Compound	Case	Method	Remark	Result
bare Ru(0001) slab	reaction [C5H9O2]* + HfCp(NMe2)3 → NMe2* + [C5H9O2]Hf(C5H5)(NMe2)2* (HfCp(NMe2)3 = (cyclopentadienyl)tris(dimethylamido)hafnium) at a full inhibitor layer of pivalic acid (bound by tBuCOOH → C5H9O2* + ½ H2; 3.8 per nm²), A = 1.57 nm², P = 10 Pa	transition-state theory on r²SCAN+rVV10	not checked against measurements; from a constrained structure, not a true saddle; the final products' energy is unknown; with estimated vibrations	log10 of the net rate per site in s⁻¹ at 150 °C, ignoring competing reactions -47.2; log10 of the net rate per site in s⁻¹ at 250 °C, ignoring competing reactions -39.5; log10 of the net rate per site in s⁻¹ at 350 °C, ignoring competing reactions -34.3
amorphous SiO2 surface with an OH density of 4.1 nm⁻²	reaction O-H* + acetone → O-(acetone·H)*, A = 1.45 nm², P = 10 Pa	transition-state theory on r²SCAN+rVV10	this method missed its lab check on sticking probabilities; one patch of a glass that a learned potential made; the product can fall back, so it assumes a further step that takes 1 s; the slab has a lower form	log10 of the net rate per site in s⁻¹ at 150 °C, ignoring competing reactions -8.6; log10 of the net rate per site in s⁻¹ at 250 °C, ignoring competing reactions -9.7; log10 of the net rate per site in s⁻¹ at 350 °C, ignoring competing reactions -10.5; log10 of the net rate per site in s⁻¹ at 450 °C, ignoring competing reactions -11.0
amorphous HfO2 surface with an OH density of 6.7 nm⁻²	reaction Hf(NMe2)4 → HfC8H24N4(H)* (in which the surface's O-H bond parts, with what it took from the surface in brackets; Hf(NMe2)4 = tetrakis(dimethylamido)hafnium) at a full inhibitor layer of 1,3-dimethylimidazol-2-ylidene (bound by IMe + H* → C5H9N2*; 0.8 per nm²), A = 1.19 nm², P = 10 Pa	transition-state theory on ωB97M-V//r²SCAN+rVV10	not checked against measurements; crowded by its periodic images; one patch of a glass that a learned potential made; other bonds change too; the product can fall back, so it assumes a further step that takes 1 s; with estimated vibrations	log10 of the net rate per site in s⁻¹ at 150 °C, ignoring competing reactions 0.9; log10 of the net rate per site in s⁻¹ at 250 °C, ignoring competing reactions 0.6; log10 of the net rate per site in s⁻¹ at 350 °C, ignoring competing reactions -2.2
β-Si3N4(0001) surface with OH and NH densities of 6.0 and 6.0 nm⁻², respectively	reaction O-H* + Mo(C6H6)2 → O-Mo(C6H6)(C6H6·H)*, A = 1.50 nm², P = 10 Pa	transition-state theory on rev-vdW-DF2//r²SCAN+rVV10	this method missed its lab check on sticking probabilities; a lower path may exist; a structure isn't fully relaxed; the product can fall back, so it assumes a further step that takes 1 s; the slab has a lower form	log10 of the net rate per site in s⁻¹ at 150 °C, ignoring competing reactions -13.6; log10 of the net rate per site in s⁻¹ at 250 °C, ignoring competing reactions -13.6; log10 of the net rate per site in s⁻¹ at 350 °C, ignoring competing reactions -13.6; log10 of the net rate per site in s⁻¹ at 450 °C, ignoring competing reactions -13.6
adsorbate-free amorphous Al2O3	reaction aniline → NHPh* + H* (by N-H scission), A = 1.11 nm², P = 10 Pa	transition-state theory on optB88-vdW//r²SCAN+rVV10	r2SCAN+rVV10 missed its lab check on sticking probabilities; one patch of a glass that a learned potential made; the product can fall back, so it assumes a further step that takes 1 s	log10 of the net rate per site in s⁻¹ at 150 °C, ignoring competing reactions -0.2; log10 of the net rate per site in s⁻¹ at 250 °C, ignoring competing reactions -0.1; log10 of the net rate per site in s⁻¹ at 350 °C, ignoring competing reactions -0.3; log10 of the net rate per site in s⁻¹ at 450 °C, ignoring competing reactions -1.9
a-Si2N2O with mixed termination (1.7 NH2 + 3.4 OH + 3.4 NH per nm²)	reaction N-H* + RuO4 → N-RuO3(OH)*, A = 1.18 nm², P = 10 Pa	transition-state theory on r²SCAN+rVV10	this method missed its lab check on sticking probabilities; an electron probably moves on adsorption; its edge-sharing tetrahedra may be unusually reactive; one patch of a glass that a learned potential made; the product can fall back, so it assumes a further step that takes 1 s; the slab has a lower form; with estimated vibrations	log10 of the net rate per site in s⁻¹ at 150 °C, ignoring competing reactions -17.6; log10 of the net rate per site in s⁻¹ at 250 °C, ignoring competing reactions -16.8; log10 of the net rate per site in s⁻¹ at 350 °C, ignoring competing reactions -16.2; log10 of the net rate per site in s⁻¹ at 450 °C, ignoring competing reactions -15.7
bare C54-TiSi2(001)	reaction [C5H7O2]* + Ru(tmm)(CO)3 → [C5H7O2]Ru(tmm)(CO)2* + CO (Ru(tmm)(CO)3 = tricarbonyl(trimethylenemethane)ruthenium) at a full inhibitor layer of acetylacetone (enol) (bound by Hacac → C5H7O2* + H*; 2.6 per nm²), less one molecule per cell,, 1.57 nm² cell, gas at 10 Pa	transition-state theory on r²SCAN+rVV10	not checked against measurements; an upper limit; assumes that the by-product leaves freely; from a constrained structure, not a true saddle; the final products' energy is unknown; the slab has a lower form; the top may be a constrained point on the way into the layer; with estimated vibrations	log10 of the net rate per site in s⁻¹ at 150 °C, ignoring competing reactions -9.1; log10 of the net rate per site in s⁻¹ at 250 °C, ignoring competing reactions -5.1; log10 of the net rate per site in s⁻¹ at 350 °C, ignoring competing reactions -4.2
amorphous MoO3 with 4.1 OH per nm² (a model of molybdenum's native oxide)	reaction hexyne → C6H10* (in which its C bonds to the surface's O; hexyne = 3-hexyne), 1.46 nm² cell, gas at 10 Pa	transition-state theory on HSE06-D3(BJ)//r²SCAN+rVV10	r2SCAN+rVV10 missed its lab check on sticking probabilities; one patch of a glass that a learned potential made; the path was followed in a higher electronic state; with estimated vibrations	log10 of the net rate per site in s⁻¹ at 150 °C, ignoring competing reactions -9.3; log10 of the net rate per site in s⁻¹ at 250 °C, ignoring competing reactions -7.7; log10 of the net rate per site in s⁻¹ at 350 °C, ignoring competing reactions -6.5; log10 of the net rate per site in s⁻¹ at 450 °C, ignoring competing reactions -5.7
Si(100)-(2×1), with one Cl on each dimer atom	reaction GeCl4 → GeCl3* + Cl* (opening one of the surface's Si-Si bonds), 1.18 nm² cell, gas at 10 Pa	transition-state theory on optB88-vdW//r²SCAN+rVV10	r2SCAN+rVV10 missed its lab check on sticking probabilities; a higher saddle may lie on the way; its electronic state is in doubt; the product can fall back, so it assumes a further step that takes 1 s; the saddle covers only part of the step	log10 of the net rate per site in s⁻¹ at 150 °C, ignoring competing reactions -25.3; log10 of the net rate per site in s⁻¹ at 250 °C, ignoring competing reactions -22.9; log10 of the net rate per site in s⁻¹ at 350 °C, ignoring competing reactions -21.3; log10 of the net rate per site in s⁻¹ at 450 °C, ignoring competing reactions -20.0
bare TiN(100) slab	reaction [C6H18NSi2]* + Ru(EtCp)2 → EtCp* + [C6H18NSi2]Ru(EtCp)* (Ru(EtCp)2 = bis(ethylcyclopentadienyl)ruthenium) at a full inhibitor layer of hexamethyldisilazane (bound by SiMe3(NHSiMe3) → Si2C6H18N* + ½ H2; 1.7 per nm²), less one molecule per cell,, A = 1.78 nm², P = 10 Pa	transition-state theory on r²SCAN+rVV10	not checked against measurements; from a constrained structure, not a true saddle; its electronic state is in doubt; the final products' energy is unknown; with estimated vibrations	log10 of the net rate per site in s⁻¹ at 150 °C, ignoring competing reactions -29.3; log10 of the net rate per site in s⁻¹ at 250 °C, ignoring competing reactions -23.4; log10 of the net rate per site in s⁻¹ at 350 °C, ignoring competing reactions -19.8
bare Mo(110)	reaction SiH3(NiPr2) → C6H16NSi* + H* (by C-H scission; SiH3(NiPr2) = (diisopropylamino)silane), 1.12 nm² cell, gas at 10 Pa	transition-state theory on rev-vdW-DF2//r²SCAN+rVV10	this method missed its lab check on sticking probabilities; assumes that the H is carried off; with estimated vibrations	log10 of the net rate per site in s⁻¹ at 150 °C, ignoring competing reactions 4.2; log10 of the net rate per site in s⁻¹ at 250 °C, ignoring competing reactions 4.3; log10 of the net rate per site in s⁻¹ at 350 °C, ignoring competing reactions 4.3; log10 of the net rate per site in s⁻¹ at 450 °C, ignoring competing reactions 4.2
amorphous Ta2O5 with 4.7 OH per nm²	reaction [C2H3O2]H* + Hf(NMe2)4 → [C2H3O2]Hf(NMe2)3* + HNMe2 (Hf(NMe2)4 = tetrakis(dimethylamido)hafnium) at a full inhibitor layer of acetic acid (bound by AcOH + OH* → C2H3O2* + H2O; 3.9 per nm²), less one molecule per cell,, 1.27 nm² cell, gas at 10 Pa	transition-state theory on r²SCAN+rVV10	not checked against measurements; one patch of a glass that a learned potential made; the slab has a lower form; with estimated vibrations	log10 of the net rate per site in s⁻¹ at 150 °C, ignoring competing reactions 4.0; log10 of the net rate per site in s⁻¹ at 250 °C, ignoring competing reactions 2.4; log10 of the net rate per site in s⁻¹ at 350 °C, ignoring competing reactions 1.0
bare Pt(111) slab	reaction BuSH → SBu* + H* (by S-H scission; BuSH = butanethiol), A = 1.07 nm², P = 10 Pa	transition-state theory on optB88-vdW//r²SCAN+rVV10	r2SCAN+rVV10 missed its lab check on sticking probabilities; its electronic state is in doubt	log10 of the net rate per site in s⁻¹ at 150 °C, ignoring competing reactions 4.4; log10 of the net rate per site in s⁻¹ at 250 °C, ignoring competing reactions 4.4; log10 of the net rate per site in s⁻¹ at 350 °C, ignoring competing reactions 4.3; log10 of the net rate per site in s⁻¹ at 450 °C, ignoring competing reactions 4.3
amorphous WO3 with an OH density of 4.1 nm⁻², as a model of native W oxide	reaction Mo(C6H6)2 → C12H11Mo* + H* (by C-H scission), A = 1.46 nm², P = 10 Pa	transition-state theory on optB88-vdW//r²SCAN+rVV10	r2SCAN+rVV10 missed its lab check on sticking probabilities; a higher saddle may lie on the way; a lower path may exist; a structure isn't fully relaxed; an electron probably moves on adsorption; may be too low, as electrons probably enter the slab's coarsely sampled conduction band; one patch of a glass that a learned potential made; the adsorbed molecule is an ion; the path was followed in a higher electronic state; the product can fall back, so it assumes a further step that takes 1 s; with estimated vibrations	log10 of the net rate per site in s⁻¹ at 150 °C, ignoring competing reactions -14.5; log10 of the net rate per site in s⁻¹ at 250 °C, ignoring competing reactions -11.9; log10 of the net rate per site in s⁻¹ at 350 °C, ignoring competing reactions -11.1; log10 of the net rate per site in s⁻¹ at 450 °C, ignoring competing reactions -11.3
bare Co(0001)	reaction SiMe2(NMe2)2 → C6H17N2Si* + H* (by C-H scission; SiMe2(NMe2)2 = bis(dimethylamino)dimethylsilane), 0.84 nm² cell, gas at 10 Pa	transition-state theory on r²SCAN+rVV10	this method missed its lab check on sticking probabilities; assumes that the H is carried off; crowded by its periodic images	log10 of the net rate per site in s⁻¹ at 150 °C, ignoring competing reactions 4.3; log10 of the net rate per site in s⁻¹ at 250 °C, ignoring competing reactions 3.9; log10 of the net rate per site in s⁻¹ at 350 °C, ignoring competing reactions 2.8; log10 of the net rate per site in s⁻¹ at 450 °C, ignoring competing reactions 2.0
hydroxylated monoclinic ZrO2 (-111) surface with a bridging OH density of 4.5 nm⁻²	reaction O-H* + Ru(tmm)(CO)3 → O-Ru(CO)3(tmm·H)* (Ru(tmm)(CO)3 = tricarbonyl(trimethylenemethane)ruthenium) at a full inhibitor layer of bis(dimethylamino)dimethylsilane (bound by SiMe2(NMe2)2 + H* → SiC4H12N* + C2H7N; 2.3 per nm²), A = 1.33 nm², P = 10 Pa	transition-state theory on HSE06-D3(BJ)//r²SCAN+rVV10	not checked against measurements; from a constrained structure, not a true saddle; other bonds change too; the final products' energy is unknown; the reference layer relaxed to a lower form; with estimated vibrations	log10 of the net rate per site in s⁻¹ at 150 °C, ignoring competing reactions -48.1; log10 of the net rate per site in s⁻¹ at 250 °C, ignoring competing reactions -39.0; log10 of the net rate per site in s⁻¹ at 350 °C, ignoring competing reactions -32.8
bare W(110) slab	reaction SiH3(NiPr2) → SiH2(NiPr2)* + H* (SiH3(NiPr2) = (diisopropylamino)silane) at a full inhibitor layer of aniline (bound by aniline → C6H6N* + ½ H2; 2.0 per nm²), A = 1.48 nm², P = 10 Pa	transition-state theory on optB88-vdW//r²SCAN+rVV10	not checked against measurements; assumes that the H is carried off; with estimated vibrations	log10 of the net rate per site in s⁻¹ at 150 °C, ignoring competing reactions 4.3; log10 of the net rate per site in s⁻¹ at 250 °C, ignoring competing reactions 4.3; log10 of the net rate per site in s⁻¹ at 350 °C, ignoring competing reactions 4.3
w-CoO(0001) with a bridging OH density of 5.7 × 10¹⁴ cm⁻² (Co native oxide model)	reaction O-H* + Ru(EtCp)2 → O-Ru(EtCp)* + EtCpH (Ru(EtCp)2 = bis(ethylcyclopentadienyl)ruthenium) at a full inhibitor layer of aniline (bound by aniline + OH* → C6H6N* + H2O; 3.6 per nm²), less one molecule per cell,, A = 1.40 nm², P = 10 Pa	transition-state theory on HSE06-D3(BJ)//r²SCAN+rVV10	not checked against measurements; the reference layer relaxed to a lower form; with estimated vibrations	log10 of the net rate per site in s⁻¹ at 150 °C, ignoring competing reactions -31.2; log10 of the net rate per site in s⁻¹ at 250 °C, ignoring competing reactions -25.4; log10 of the net rate per site in s⁻¹ at 350 °C, ignoring competing reactions -21.5
bare Cu(111) slab	reaction [C4H10N]* + HfCl4 → Cl* + [C4H10N]HfCl3 at a full inhibitor layer of butylamine (bound by BuNH2 → C4H10N* + ½ H2; 6.1 per nm²), less one molecule per cell,, A = 1.48 nm², P = 10 Pa	transition-state theory on rev-vdW-DF2//r²SCAN+rVV10	not checked against measurements; from a constrained structure, not a true saddle; the top may be a constrained point on the way into the layer; with estimated vibrations	log10 of the net rate per site in s⁻¹ at 150 °C, ignoring competing reactions -7.7; log10 of the net rate per site in s⁻¹ at 250 °C, ignoring competing reactions -6.3; log10 of the net rate per site in s⁻¹ at 350 °C, ignoring competing reactions -5.2
amorphous TiO2 surface with an OH density of 4.1 nm⁻²	reaction [C2H3O2]* + MoO2Cl2 → Cl* + [C2H3O2]MoO2Cl* at a full inhibitor layer of acetic acid (bound by AcOH + OH* → C2H3O2* + H2O; 4.1 per nm²), less one molecule per cell,, A = 1.46 nm², P = 10 Pa	transition-state theory on HSE06-D3(BJ)//r²SCAN+rVV10	not checked against measurements; from a constrained structure, not a true saddle; one patch of a glass that a learned potential made; the product can fall back, so it assumes a further step that takes 1 s; with estimated vibrations	log10 of the net rate per site in s⁻¹ at 250 °C, ignoring competing reactions -8.2; log10 of the net rate per site in s⁻¹ at 400 °C, ignoring competing reactions -9.5; log10 of the net rate per site in s⁻¹ at 550 °C, ignoring competing reactions -10.3